NaLuTe2 (P-3m1) / r2SCAN+rVV10 / closest Lu–Te contact distance: 3.03 Å / closest Na–Te contact distance: 3.22 Å
YPt6Ga4 (#187) / r²SCAN / principal EFG component V_zz at the Y site: -5.60 ×10²¹ V/m² / yttrium electric field gradient (EFG) asymmetry parameter: 0.00
Ti4GaC3 (P63/mmc) / r²SCAN / ρλ figure of merit along the worst transport axis: 76.9 ×10⁻¹⁶ Ω m²
CsKPbF6 (#149) / r²SCAN / closest Pb–F contact distance: 2.08 Å / closest K–F contact distance: 2.64 Å / closest Cs–F contact distance: 3.02 Å
BaAg2SiF8 (#10) / r²SCAN / atomic volume: 14.8 Å³ per atom
Mg4VRh5 (P4/mmm) / r2SCAN + SOC / orbital contribution to the V magnetic moment with spins oriented along the c axis: -0.002 μ_B / orbital contribution to the V magnetic moment with spins oriented along the a axis: 0.006 μ_B
LaPd6Si6 (#72) / r²SCAN / mean net atomic charge of La from Bader analysis: 1.65 e / mean net atomic charge of Pd from Bader analysis: -0.71 e / mean net atomic charge of Si from Bader analysis: 0.43 e
MoCrMn4 (#216) / r²SCAN / mean net atomic charge of Mo from Bader analysis: -0.03 e / mean net atomic charge of Cr from Bader analysis: 0.54 e / mean net atomic charge of Mn from Bader analysis: -0.13 e
Mn2Pd3Zn (#10) / r²SCAN / per-atom electron population of the occupied Mn(3d) states: 5.4 / DOS-weighted average of E − E_F over occupied Mn 3d states: -3.78 eV / per-atom electron population of the occupied Pd(4d) states: 9.5 / DOS-weighted average of E − E_F over occupied Pd 4d states: -3.65 eV / per-atom electron population of the occupied Zn(3d) states: 10 / DOS-weighted average of E − E_F over occupied Zn 3d states: -7.58 eV
Cs6HgS4 (#186) / r2SCAN+rVV10 / atomic volume: 37.5 Å³ per atom
CaSiN2 (calcium silicon nitride) (#14) / r²SCAN / pressure derivative of the band gap: 22.1 meV/GPa / calculated slope of E_g versus the natural logarithm of volume: -2.62 eV / calculated a_V (lowest direct gap): -3.05 eV / bulk modulus (K): 118 GPa
YIr2Ge4 (#62) / r²SCAN / Y 4d partial density of states at the Fermi level per eV per Y atom: 0.31 / Ir 5d partial density of states at the Fermi level per eV per Ir atom: 0.25 / Ge 4s partial density of states at the Fermi level per eV per Ge atom: 0.043 / Ge 4p partial density of states at the Fermi level per eV per Ge atom: 0.19